Computed values

Within RPBE + harmonic transition-state theory on rescaled r2SCAN geometries and vibrations, interstitial Ar diffusion in Ti5Si3 (#193) (least favorable direction for diffusion, contained in the (001) plane) (remark: not checked against measurements; one saddle of the network is mostly a move of host atoms, with an assumed prefactor) is found to have a base-10 logarithm of the diffusivity D (m²/s) at 100 °C of -79.1, a base-10 logarithm of the diffusivity D (m²/s) at 400 °C of -46.2, a base-10 logarithm of the diffusivity D (m²/s) at 800 °C of -31.0, an effective activation energy of diffusivity, −kB d(ln D)/d(1/T), at 400 °C of 5.45 eV and a log10 of the diffusion pre-exponential factor D0 (m²/s) at 400 °C of -5.4. Within r²SCAN, an O atom (bonded to 2 In and 1 Ga; 2.81 Å from the defect) at an O vacancy holding one H (charge +1; as H on metal; the missing O was bonded to 3 Ga; nearest metals Ga at 1.7 Å, Ga at 1.9 Å, Ga at 2.4 Å, Ga at 3.6 Å and Ga at 3.8 Å) in amorphous 1:4:1 indium-gallium-zinc oxide (remark: not checked against measurements; a learned potential made the glass; without the cell's charged background, about 0.2 eV higher per unit of positive charge; with the core hole its sign may differ) is found to have an initial-state ΔBE(O 1s) vs. the O mean in the defect-free film of -0.06 eV and an initial-state O 1s core-level binding energy shift relative to the same atom in the defect-free structure of 0.11 eV. Within harmonic transition-state theory on RPBE//rev-vdW-DF2, the reaction Co(CH2CHCH2)(CO)3* → Co(CH2CHCH2)(CO)2* + CO* on Si-terminated CoSi2(111) precovered with 6.1 CH2CHCH2 per nm² (1.49 nm² cell) (remark: the surface itself rearranges; a lower path may have been missed; may be too fast, as any rise to the separated fragments isn't counted; the reactant is unbound in this method, so this means little) is found to have a base-10 logarithm of the forward reaction rate constant in s⁻¹ at 200 °C of 7.2, a base-10 logarithm of the forward reaction rate constant in s⁻¹ at 300 °C of 8.5 and a base-10 logarithm of the forward reaction rate constant in s⁻¹ at 400 °C of 9.4. The reaction Si-O + HCl → Si-Cl + H-O of one molecule with one Si-O bond in densified amorphous SiO2 (at one 1.63 Å bond picked as typical, with the attacked Si bonded to 4 O, and the leaving O to 2 Si at an angle of 124° to the bond) was studied in r2SCAN+rVV10 (remark: barely checked against measurements; the glass is a bond-switching model; probably about 0.2 eV too low, to judge by coupled cluster on molecules; the attacked bond doesn't fully break), where its relative TS energy ΔETS (w.r.t. the gas-phase reactant and guest-free glass) equals 2.23 eV and its energy barrier relative to the most stable pre-reaction complex at the bond equals 0.91 eV. near-interfacial V_O in model 2 of an amorphous HfO2/SiO2 bilayer, both layers amorphous (1.0 Å into the amorphous HfO2 from interface 1, total charge 0, reaction: the O vacancy + H2 → 2 H on its cations) was studied in HISS + transition-state theory with a kT/h prefactor (remark: one path at one site in one model; the H2 is bound to the site; not checked against measurements), where its log10 k_−1 (k_−1 in s⁻¹, reverse step, ZPE-corrected) at 125 °C equals -5.8 and its log10 k_−1 (k_−1 in s⁻¹, reverse step, ZPE-corrected) at 400 °C equals 2.1. Ru on Ti's site in tetragonal SrTiO3 (I4/mcm) (charge +1, spin 3/2, about C1 symmetry, nucleus: Ti with 6 O at 1.87 to 2.04 Å, 3.93 Å from the atom with the most spin, mean of 3 alike) was studied in DD-PBE0 on HSE06 geometries (remark: hardly checked against measurements for such a metal; some of the distortion may be the host's own), where its isotropic HFCC of titanium-47 equals 0.52 MHz and its ⁴⁷Ti anisotropic hyperfine coupling b (A∥ = a + 2b) equals -0.03 MHz. MgZnO2 (Pmc21) with 12.5% of the Mg sites occupied by In (2.6×10²¹ cm⁻³) (non-SOC calculation, ordered alloy host at its undoped r2SCAN lattice constants, periodic neutral impurity array) was studied in r²SCAN (remark: the same calculation in HSE06 missed its lab check), where its electron optical effective mass along a from the rigid bands of the pristine host at equal carrier density equals 0.591 m_0, its optical mass for E ∥ b in the rigid-band model of the undoped crystal at matched electron density equals 0.612 m_0 and its optical effective mass along the c axis (undoped host, rigid bands, same electron concentration) equals 0.599 m_0. Ca_Zr–Ta_Zr in monoclinic ZrO2 (charge -2, spin 1/2, about C1 symmetry, nucleus: Zr with 7 O at 2.06 to 2.27 Å, 3.43 Å from the atom with the most spin) was studied in DD-PBE0 on HSE06 geometries, where its net spin within the atom's Voronoi cell equals 0.013 electrons. the reaction O3* → O2* + O* on Ir(111) precovered with 9.7 O per nm² (1.03 nm² cell) was studied in harmonic transition-state theory on optB88-vdW//rev-vdW-DF2 (remark: the same calculation in rev-vdW-DF2 missed its lab check on clean surfaces' barriers; the layer rearranges into a higher form than its reference, and a lower one may exist; the search may have missed a lower arrangement of the layer; the barrier may be too low, as DFT didn't follow the whole path; any barrier to entering the layer is left out), where its log10 of the reactive sticking coefficient at 300 °C, neglecting site blocking by the layer equals 0.0. A freestanding nanowire (growth direction [0001], diameter 0.79 nm) of Ta2N (#164) (longitudinal transport at 300 K, one 18-atom Ta12N6 unit per period) was studied in RPBE on rescaled r2SCAN geometries (remark: not checked against measurements), where its ballistic conductance Gb with EF shifted by -0.2 eV equals 1.23 G₀, its ballistic conductance Gb with EF shifted by -0.1 eV equals 1.29 G₀, its ballistic conductance Gb with EF shifted by +0.1 eV equals 1.42 G₀ and its ballistic conductance Gb with EF shifted by +0.2 eV equals 1.86 G₀. the third transition state in the aqueous cleavage of the Hf-O bond of Hf(OH)2F-OHf(OH)3 (a cluster model of HfO2) by H2O2 (keeping its O-O bond) (3 further explicit waters, etchant at 1 mol/L, a path on which the metal first binds the new group; at this point: H transfer) was studied in ωB97M-V/SMD//B3LYP-D4, where its WBI(Hf–O_leaving) equals 0.47, its central Hf atomic charge (IAO) equals 1.80 e and its leaving-oxygen IAO charge equals -0.82 e. the gas-phase ion-pair formation e⁻ + SnCl3(SMe) → SnCl3⁻ + SMe⁺ (rearranged) + e⁻ was studied in r2SCAN-D4//ωB97X-D3(BJ) (remark: not checked against measurements), where its Eth (thermochemical, 0 K) equals 6.58 eV.